According to DFT-PBEsol, a Ti-for-Nb substitution (site 2 of 2) in MnNb3Se6 (space group #182) (1 out of 12) has an a-axis length of 5.982 Å, a lattice parameter c of 12.56 Å, an average bond length at the dopant site (6 nearest neighbors) of 2.572 Å and an atomic volume change ΔΩ/Ω0 of -0.502 %.

At the revPBE0 level, Ru substituting for Lu in M-type LuTaO4 (space group C2/c) (1 in 4) shows a computed max. energy gap near EF of 3.305 eV, a computed electronic gap between occupied and empty levels of 3.305 eV, a net magnetic moment of the simulation cell (spin only) of 1 Bohr magnetons and a max. atomic spin moment ms of 0.753 Bohr magnetons.